Computed values

LiCa2Mg3Au6 intermetallic in Cmmm, no. 65 / HSE03 / mean density of states in a window of roughly ±0.4 eV centred on E_F 0.310 states/eV per atom
Mg2Zn3Al intermetallic in R-3m, no. 166 / rVV10 / mean density of states in a window of roughly ±0.4 eV centred on E_F 0.330 states/eV per atom
MnRh2In intermetallic in R-3m, no. 166 / r²SCAN+rVV10 / mean density of states in a window of roughly ±0.4 eV centred on E_F 0.438 states/eV per atom / maximum atom-resolved spin moment 4.124 μB
CuAu-I-type MnPd, +3% uniaxial strain along [001], other dimensions held / r²SCAN+SOC / mean density of states in a window of roughly ±0.4 eV centred on E_F 0.338 states/eV per atom / maximum atom-resolved spin moment 4.166 μB / magnitude of the largest atomic orbital magnetic moment 0.005 μB; vs expt.: unstrained MnPd (CuAuI type, P4/mmm): ordered moment = 4.4 μB (for Mn, 298 K, neutron diffraction)